Calculated properties

According to rSCAN, α-quartz SiO2 has an energy relative to the C2 structure of -50.63 meV/atom.